Formula  Case  Functional  Remark  Forward-barrier shift from zero-point motion with hydrogen [eV]  ΔE_ZPE‡ (forward, D) [eV]  ZPE correction to the reverse activation energy (H) [eV]  ΔZPE of the reverse barrier with deuterium [eV]  Reaction ZPE change, products minus reactants, with ¹H [eV]  ZPE correction to ΔE_rxn with D in place of H [eV]
an N dangling bond (backed by two Si) near the interface of Si3N4 on Si(001)  4.3 Å into the amorphous Si3N4 from interface 2, total charge 0, reaction: N• + H2 → N-H + H  r²SCAN  one path at one site in one model; only H's modes are counted; not checked against measurements  -0.139  -0.098  -0.081  -0.057  -0.058  -0.041
dangling bond on an N atom bonded to two Si and one Ga, near Si₃N₄/polar-Al₀.₂₅Ga₀.₇₅N interfaces  1.1 Å into the amorphous Si3N4 from interface 1, the metal face, (0001), of Al0.25Ga0.75N against Si3N4, total charge 0, reaction: N-H + H′2 → N-H′ + HH′  r²SCAN  one path at one site in one model; an end point may not be fully relaxed; more than one step, with one saddle converged; the path dips below its start; only H's modes are counted; not checked against measurements  -0.096  -0.068  -0.076  -0.054  -0.021  -0.015
intact Si–Si bond close to the SiO₂/Si(001) interface  0.2 Å into the amorphous SiO2 from interface 2, total charge +1, reaction: Si-H-Si → Si-Si + H on a nearby anion  r²SCAN  one path at one site in one model; the products have a lower arrangement; only H's modes are counted; not checked against measurements  -0.101  -0.072  -0.181  -0.128  0.079  0.056
an O vacancy near the interface of amorphous Al2O3 on β-Ga2O3(-201)  6.0 Å into the β-Ga2O3 from interface 1, total charge +1, reaction: H in the O vacancy → the vacancy + H on a nearby anion  r²SCAN  one path at one site in one model; only H's modes are counted; not checked against measurements  -0.050  -0.035  -0.167  -0.118  0.117  0.083
an O vacancy near the interface of amorphous ZrO2 on amorphous SiO2  1.2 Å into the amorphous ZrO2 from interface 1, total charge 0, reaction: the O vacancy + H2 → 2 H on its cations  r²SCAN  one path at one site in one model; the bonds that change differ from those named; the H2 is bound to the site; may include a change elsewhere in the stack; only H's modes are counted; not checked against measurements  -0.037  -0.026  -0.027  -0.019  -0.010  -0.007
near-interface N dangling bond with three Ga back bonds for Si₃N₄ on polar-oriented GaN  0.9 Å into the GaN from interface 2, the N face, (000-1), of GaN against Si3N4, total charge 0, reaction: N-H + H′2 → N-H′ + HH′  r²SCAN  one path at one site in one model; only H's modes are counted; not checked against measurements  -0.081  -0.057  -0.113  -0.080  0.032  0.022
near-interface regular oxygen atom, a-HfO₂ on a-InGaZnO₄  4.0 Å into the amorphous InGaZnO4 from interface 1, total charge +1, reaction: O-H → H on another O, sought towards the channel's middle  r²SCAN  one path at one site in one model; may include a change elsewhere in the stack; the start is hardly a minimum; the reactants have a lower arrangement; the start differs between HSE06 and r2SCAN; only H's modes are counted, with one too many at the saddle; not checked against measurements  -0.038  -0.027  -0.082  -0.058  0.044  0.031
Ga dangling bond back-bonded to three N atoms near the Al₂O₃/Al₀.₂₅Ga₀.₇₅N(0001) interface  0.9 Å into the Al0.25Ga0.75N from interface 1, the Ga face, (0001), of Al0.25Ga0.75N against Al2O3, total charge 0, reaction: Ga• + NH3 → Ga-NH2 + H  r²SCAN  one path at one site in one model; the released atom ends up bonded, not free; only H's modes are counted, with one too many at the saddle; not checked against measurements  -0.226  -0.160  -0.002  -0.002  -0.224  -0.158
model 2 of the a-SiO₂/a-InGaZnO₄ interface with a nearby oxygen vacancy  6.6 Å into the amorphous InGaZnO4 from interface 1, total charge +1, reaction: H in the O vacancy → the vacancy + H on a nearby anion  r²SCAN  one path at one site in one model; the products have a lower arrangement; only H's modes are counted; not checked against measurements  -0.053  -0.037  -0.186  -0.131  0.133  0.094
a C dangling bond (backed by three C, a C on a Si site of the top layer) near the interface of SiO2 on the polar faces of 4H-SiC (model 4)  0.9 Å into the 4H-SiC from interface 1, the Si face, (0001), of 4H-SiC against SiO2, total charge 0, reaction: C• + H2S → C-SH + H  r²SCAN  one path at one site in one model; the released atom ends up bonded, not free; only H's modes are counted; not checked against measurements  -0.192  -0.136  -0.179  -0.127  -0.013  -0.009
O vacancy in the vicinity of the a-InGa₃Zn₂O₈/a-HfO₂ interface  1.7 Å into the amorphous InGa3Zn2O8 from interface 2, total charge +2, reaction: H in the O vacancy + H on a nearby anion → the vacancy + H2  r²SCAN  one path at one site in one model; only H's modes are counted; not checked against measurements  -0.142  -0.100  -0.065  -0.046  -0.077  -0.054
O vacancy in the vicinity of the a-In₃GaZn₂O₈/a-Al₂O₃ interface  1.7 Å into the amorphous In3GaZn2O8 from interface 2, total charge +1, reaction: H in the O vacancy → the vacancy + H on a nearby anion  r²SCAN  one path at one site in one model; only H's modes are counted; not checked against measurements  -0.061  -0.043  -0.174  -0.123  0.113  0.080
near-interface regular oxygen atom, a-Al₂O₃ on a-InGaZnO₄  2.4 Å into the amorphous InGaZnO4 from interface 1, total charge +1, reaction: O-H → H on another O, sought towards the channel's middle  r²SCAN  one path at one site in one model; may include a change elsewhere in the stack; an end point may not be fully relaxed; the products have a lower arrangement; only H's modes are counted, with one too many at the saddle; not checked against measurements  -0.004  -0.003  0.013  0.009  -0.017  -0.012
near-interface regular oxygen atom, a-HfO₂ on a-InGaZn₄O₇  4.0 Å into the amorphous InGaZn4O7 from interface 1, total charge +1, reaction: O-H → H on another O, sought towards the channel's middle  r²SCAN  one path at one site in one model; only H's modes are counted; not checked against measurements  -0.132  -0.094  -0.137  -0.097  0.004  0.003
a Si dangling bond (backed by two N and one O) near the interface of Si4O5N2 on Si(001)  4.1 Å into the amorphous Si4O5N2 from interface 1, total charge 0, reaction: Si-H → bare Si + H on a nearby anion  r²SCAN  one path at one site in one model; an end point may not be fully relaxed; more than one step, with one saddle converged; the path dips below its start; only H's modes are counted; not checked against measurements  -0.085  -0.060  -0.146  -0.103  0.061  0.043
O vacancy in the vicinity of the a-In₃GaZn₂O₈/a-HfO₂ interface  2.9 Å into the amorphous In3GaZn2O8 from interface 1, total charge +1, reaction: H in the O vacancy → the vacancy + H on a nearby anion  r²SCAN  one path at one site in one model; the products have a lower arrangement; only H's modes are counted; not checked against measurements  -0.047  -0.034  -0.172  -0.122  0.125  0.088
SiO₂ on Si₀.₅Ge₀.₅(001) strained to the silicon lattice  Si dangling bond (backed by two Si and one Ge, a model of the Pb1 centre) near the interface, 1.0 Å into the Si0.5Ge0.5 from interface 1, total charge +1, reaction: Si-H + H in a bond of the channel → bare Si + H2  r²SCAN  one path at one site in one model; the reactants have a lower arrangement; only H's modes are counted; the same calculation in HSE06 missed its lab check  -0.070  -0.050  0.010  0.007  -0.080  -0.057
dangling bond on an As atom back-bonded to two Ga atoms close to the As-terminated GaAs(001)/Al₂O₃ interface  0.7 Å into the GaAs from interface 1, the upper As-terminated (001) face of GaAs against Al2O3, total charge +1, reaction: As-H + H on an anion → bare As + H2  r²SCAN  one path at one site in one model; the bonds that change differ from those named; only H's modes are counted; not checked against measurements  -0.125  -0.088  0.002  0.001  -0.127  -0.090
regular Al-O bond near the interface of amorphous Al₂O₃ on bixbyite In₂O₃(001)  0.4 Å into the amorphous Al2O3 from interface 1, total charge 0, reaction: Al-O + H2O → Al-OH + H-O  r²SCAN  one path at one site in one model; the bonds that change differ from those named; only H's modes are counted, with one too many at the saddle; not checked against measurements  -0.089  -0.063  -0.092  -0.065  0.003  0.002
a Ga dangling bond (backed by two As and one O) near the interface of Al2O3 on cation-terminated In0.5Ga0.5As(001)  0.5 Å into the In0.5Ga0.5As from interface 2, the lower cation-terminated (001) face of In0.5Ga0.5As against Al2O3, total charge 0, reaction: Ga-H → bare Ga + H in a nearby bond  r²SCAN  one path at one site in one model; the bonds that change differ from those named; the products have a lower arrangement; only H's modes are counted, with one too many at the saddle; not checked against measurements  -0.067  -0.048  -0.070  -0.049  0.003  0.002
O vacancy near the o-Hf₀.₅Zr₀.₅O₂(100)/a-Al₂O₃ interface  0.7 Å into the amorphous Al2O3 from interface 1, total charge +2, reaction: H in the O vacancy + H on a nearby anion → the vacancy + H2  r²SCAN  one path at one site in one model; the reactants have a lower arrangement; only H's modes are counted; not checked against measurements  -0.120  -0.085  -0.028  -0.020  -0.092  -0.065
Ga dangling bond back-bonded to three N atoms near the interface of SiO₂ on the polar faces of Al₀.₂₅Ga₀.₇₅N  0.6 Å into the Al0.25Ga0.75N from interface 1, the metal face, (0001), of Al0.25Ga0.75N against SiO2, total charge 0, reaction: Ga• + HF → Ga-F + H  r²SCAN  one path at one site in one model; the released atom ends up bonded, not free; an end point may not be fully relaxed; a doubtful saddle; no saddle lies above both ends; more than one step, with one saddle converged; the path dips below its end; only H's modes are counted; not checked against measurements  0.000  0.000  -0.005  -0.004  0.005  0.004
O vacancy near the o-HfO₂(100)/a-SiO₂ interface  0.3 Å into the orthorhombic HfO2 from interface 1, total charge +1, reaction: H in the O vacancy → the vacancy + H on a nearby anion  r²SCAN  one path at one site in one model; only H's modes are counted; not checked against measurements  -0.112  -0.079  -0.170  -0.120  0.058  0.041
a Si dangling bond (backed by two Si and one O) near the interface of HfO2 on Si(001)  0.6 Å into the Si from interface 2, the lower (001) face of Si against HfO2, total charge 0, reaction: Si• + H2 → Si-H + H  r²SCAN  one path at one site in one model; the released atom ends up bonded, not free; only H's modes are counted; the same calculation in HSE06 missed its lab check  -0.174  -0.123  -0.140  -0.099  -0.034  -0.024
regular O atom near the interface of amorphous SiO2 on β-Ga2O3(-201)  5.8 Å into the amorphous SiO2 from interface 2, total charge +1, reaction: among the atoms of O-H, a step that breaks O-H and forms O-H  r²SCAN  one path at one site in one model; a more direct path may be much lower; only H's modes are counted; not checked against measurements  -0.116  -0.082  -0.127  -0.090  0.011  0.008
Si dangling-bond defect backed by Ge, O and Si, one each, near the interface of HfO₂/SiO₂ on Si₀.₇₅Ge₀.₂₅(001) strained to Si  0.6 Å into the Si0.75Ge0.25 from interface 1, the upper (001) face of Si0.75Ge0.25 against SiO2, total charge 0, reaction: Si-H + H′2 → Si-H′ + HH′  r²SCAN  one path at one site in one model; more than one step, with one saddle converged; only H's modes are counted; the same calculation in HSE06 missed its lab check  -0.044  -0.031  -0.013  -0.009  -0.031  -0.022
O vacancy in the vicinity of the a-SiO₂/a-Al₂O₃ interface  2.6 Å into the amorphous Al2O3 from interface 1, total charge +1, reaction: H in the O vacancy → the vacancy + H on a nearby anion  r²SCAN  one path at one site in one model; the products have a lower arrangement; only H's modes are counted; not checked against measurements  -0.047  -0.033  -0.153  -0.108  0.106  0.075
Si DB (Si_3 back-bonded) near SiO₂/Si₀.₇₅Ge₀.₂₅(001), with Si₀.₇₅Ge₀.₂₅ strained to Si  0.8 Å into the Si0.75Ge0.25 from interface 2, total charge 0, reaction: Si• + H2O → Si-OH + H  r²SCAN  one path at one site in one model; the bonds that change differ from those named; the released atom ends up bonded, not free; the reactants have a lower arrangement; only H's modes are counted; not checked against measurements  -0.205  -0.145  -0.074  -0.052  -0.132  -0.093